{"formula": "Ti2V4MoWSi4", "sg": "Cm", "xc": "BEEF-vdW", "formation energy [eV per atom]": -0.2}
{"formula": "cubic ordered Ta0.25Nb0.75B", "sg": "No. 221", "xc": "MS-PBEl", "formation energy [eV per atom]": -0.6}